Calculated properties

According to PET-OMAD, Reuss's bound at 300 K (on a structure that the potential relaxed and DFT didn't), CaPtAs [I41md] has a bulk modulus in the Reuss approximation at 300 K computed with a machine-learned force field of 95 GPa. At the DFT-r2SCAN level, NaAgI2O6 [P21/c, monoclinic] shows a crystallographic density Dx of 5.27 g/cm³, an E_compound − E_competing phases of 11 meV atom⁻¹ and a cohesive energy of 2.98 eV/atom. At the DFT-r2SCAN level, PbCdLa6 [Fm-3m, cubic] shows a largest atom-resolved magnetic moment of 0.22 Bohr magnetons, a magnetization of 0.09 T and a Fermi-level spin polarization magnitude of 15 %. According to DFT-r2SCAN, Sn2SbTe [R-3m, rhombohedral] has a spectral width of the hyperbolic region of 0.00 eV, a chroma C* of 4, a L* colour parameter of 88, a red–green coordinate a* of -1, a CIELAB yellow-blue coordinate b* of -4 and a minimum plasma frequency over polarization directions of 6.26 eV.